an O vacancy near the interface of amorphous La2O3 on amorphous HfO2 (0.4 Å into the amorphous HfO2 from interface 2, at a site bonded to 3 Hf + 1 La) was studied in DFT-r2SCAN (remark: one site in one model; a metastable level in HSE06; the glass itself may hold the carrier; not converged with the cell's size; a lower structure may be missing; the same calculation in HSE06 missed its lab check), where its (+2/+1) charge transition level above the a-La2O3 VBM equals 3.09 eV.
O vacancy in the vicinity of the a-SiO2/a-La2O3 interface (at a depth of 4.1 Å in amorphous La2O3 from interface 1, 4-fold coordinated by La) was studied in DFT-HSE06 (remark: one site in one model; a nearby site is lower; a lower state of another sort isn't counted; a lower structure may be missing; this method missed its lab check), where its (+2/+1) charge transition level above the a-La2O3 VBM equals 3.28 eV, its (+2/+1) charge transition level below the CBM of amorphous La2O3 equals 1.45 eV, its (+2/+1) charge transition level above the a-SiO2 VBM equals 5.40 eV and its (+2/+1) charge transition level below the CBM of amorphous SiO2 equals 2.07 eV.